evGW0 from PBE gives Rb3LiBe2F8 (P-3m1) a least direct gap by evGW0 of 12.35 eV.

HSE06+D3 predicts that CuKSe (P6<sub>3</sub>/mmc, #194) has a formation energy of -0.84 eV/atom.

r2SCAN predicts that Cd3SeO6 (R3) has a volume of 12.0 Å³/atom.

r2SCAN+rVV10 gives ZrAg<sub>2</sub>Te<sub>3</sub> (C2/m, #12) a magnetic moment of 0.00 μB/atom.

r2SCAN predicts that MnB<sub>4</sub>O<sub>5</sub>N<sub>2</sub> (Imm2, #44) has a calculated band gap of 0.65 eV.

r2SCAN gives PbZnRh (Pnma, #62) a volume of 17.9 Å³/atom.

r2SCAN+U gives CoGeF<sub>8</sub> (P2<sub>1</sub>/c, #14) a density of 3.86 g/cm³ and an energy above competing phases of 1 meV/atom.

PBE predicts that Lu<sub>4</sub>O<sub>5</sub>S (P-3m1, #164) has a formation energy of -3.26 eV/atom.

r2SCAN+U gives Mn<sub>2</sub>O<sub>4</sub>C (Cc, #9) a magnetic moment of 0.00 μB/atom.

r2SCAN+rVV10 predicts that FeO<sub>2</sub>H<sub>2</sub>Cl (C2/m, #12) has a density of 2.90 g/cm³, an energy above competing phases of 35 meV/atom and a cohesive energy of 4.01 eV/atom.

r2SCAN+rVV10 predicts that Ca<sub>2</sub>Rb<sub>2</sub>Cs<sub>3</sub>Cl<sub>9</sub> (Cmc2<sub>1</sub>, #36) (ISPIN = 1) has a formation energy of -2.51 eV/atom.

PBE predicts that CuK<sub>3</sub>Ge<sub>4</sub> (Pmmn, #59) has a calculated least direct gap of 1.06 eV.